monoclinic Ga4InP3Sb2 [Cm] by PBE+SOC -> calculated minimum direct band gap 0.343 eV